Pb₃ZrO₈ in C222 | PBEsol (remark: doubtful: the cell and its end members may not have kept one structure) | enthalpy of mixing ΔH_mix from the I41/amd end members PbO₂ and ZrO₂: 17.44 meV atom⁻¹